{"compound": "cubic tetramanganese nitride (Mn4N)", "space_group": "#221", "system": "+3% biaxial strain in the (110) plane", "method": "DFT-r2SCAN", "remark": "doubtful", "orbital magnetic moment of the most magnetic element [μ_B]": 0.002, "energy difference ΔE with respect to the unstrained lattice [meV atom⁻¹]": 14.89, "mean in-plane stress σ_∥ (positive = tensile) [GPa]": 6.162}